Computed values

| Crystal | Case | Functional | Remark | Result |
|---|---|---|---|---|
| isolated neutral Al–Mn diatomic system | lowest state found, impact parameter b = 0, vs. Ecm | scalar-relativistic MP2 | not checked against measurements | distance of closest approach r0 at E = 1 eV 2.142 Å; distance of closest approach r0 at E = 3 eV 1.835 Å; distance of closest approach r0 at E = 10 eV 1.422 Å; distance of closest approach r0 at E = 300 eV 0.656 Å; distance of closest approach r0 at E = 1000 eV 0.435 Å; distance of closest approach r0 at E = 3000 eV 0.2866 Å |
| isolated neutral Ge–Zr diatomic system | lowest state found, impact parameter b = 0, vs. Ecm | scalar-relativistic PBE0 | not checked against measurements | distance of closest approach r0 at E = 1000 eV 0.615 Å; distance of closest approach r0 at E = 3000 eV 0.4353 Å |
| isolated neutral Li–Ag diatomic system | lowest state found, impact parameter b = 0, vs. Ecm | scalar-relativistic MP2 | not checked against measurements | distance of closest approach r0 at E = 1000 eV 0.3254 Å; distance of closest approach r0 at E = 3000 eV 0.1927 Å |
| isolated neutral Fe–Cu diatomic system | lowest state found, impact parameter b = 0, vs. Ecm | scalar-relativistic LDA | not checked against measurements | distance of closest approach r0 at E = 1 eV 1.636 Å; distance of closest approach r0 at E = 3 eV 1.548 Å; distance of closest approach r0 at E = 10 eV 1.381 Å; distance of closest approach r0 at E = 30 eV 1.174 Å; distance of closest approach r0 at E = 100 eV 0.940 Å; distance of closest approach r0 at E = 300 eV 0.725 Å |
| isolated neutral Be–V diatomic system | lowest state found, impact parameter b = 0, vs. Ecm | scalar-relativistic CCSD(T) | not checked against measurements | distance of closest approach r0 at E = 1 eV 1.761 Å; distance of closest approach r0 at E = 3 eV 1.530 Å; distance of closest approach r0 at E = 30 eV 0.906 Å; distance of closest approach r0 at E = 100 eV 0.673 Å; distance of closest approach r0 at E = 300 eV 0.4609 Å; distance of closest approach r0 at E = 1000 eV 0.2851 Å |
| isolated neutral Ge–Mo diatomic system | lowest state found, impact parameter b = 0, vs. Ecm | scalar-relativistic PBE0 | not checked against measurements | distance of closest approach r0 at E = 1000 eV 0.616 Å; distance of closest approach r0 at E = 3000 eV 0.4416 Å |
| isolated neutral As–W diatomic system | lowest state found, impact parameter b = 0, vs. Ecm | scalar-relativistic MP2 | not checked against measurements; lacks spin-orbit coupling, which matters here; less sure, as one determinant describes the pair poorly | distance of closest approach r0 at E = 100 eV 1.135 Å |
| isolated neutral Mg–Tc diatomic system | lowest state found, impact parameter b = 0, vs. Ecm | scalar-relativistic Hartree-Fock | not checked against measurements | distance of closest approach r0 at E = 3 eV 2.041 Å; distance of closest approach r0 at E = 10 eV 1.618 Å; distance of closest approach r0 at E = 30 eV 1.302 Å; distance of closest approach r0 at E = 100 eV 0.999 Å; distance of closest approach r0 at E = 300 eV 0.730 Å; distance of closest approach r0 at E = 1000 eV 0.503 Å |
| isolated neutral F–Pb diatomic system | lowest state found, impact parameter b = 0, vs. Ecm | scalar-relativistic ωB97M-V | not checked against measurements; lacks spin-orbit coupling, which matters here | distance of closest approach r0 at E = 1 eV 1.549 Å; distance of closest approach r0 at E = 3 eV 1.499 Å; distance of closest approach r0 at E = 10 eV 1.383 Å; distance of closest approach r0 at E = 30 eV 1.215 Å; distance of closest approach r0 at E = 100 eV 0.978 Å |
| an isolated pair of neutral Mn and La atoms | lowest electronic state found, head-on collision, by centre-of-mass energy | scalar-relativistic MP2 | not checked against measurements; far from CCSD(T), as second order isn't enough | distance of closest approach r0 at E = 1 eV 1.527 Å; distance of closest approach r0 at E = 3 eV 1.504 Å; distance of closest approach r0 at E = 10 eV 1.424 Å; distance of closest approach r0 at E = 30 eV 1.279 Å |
| isolated neutral C–Sn diatomic system | lowest state found, impact parameter b = 0, vs. Ecm | scalar-relativistic LDA | not checked against measurements | distance of closest approach r0 at E = 1 eV 1.466 Å; distance of closest approach r0 at E = 3 eV 1.408 Å; distance of closest approach r0 at E = 10 eV 1.277 Å; distance of closest approach r0 at E = 30 eV 1.089 Å; distance of closest approach r0 at E = 100 eV 0.842 Å; distance of closest approach r0 at E = 300 eV 0.631 Å |
| isolated neutral Mo–In diatomic system | lowest state found, impact parameter b = 0, vs. Ecm | scalar-relativistic PBE0 | not checked against measurements | distance of closest approach r0 at E = 1 eV 2.190 Å; distance of closest approach r0 at E = 3 eV 2.032 Å; distance of closest approach r0 at E = 10 eV 1.774 Å; distance of closest approach r0 at E = 30 eV 1.508 Å; distance of closest approach r0 at E = 100 eV 1.201 Å; distance of closest approach r0 at E = 300 eV 0.938 Å |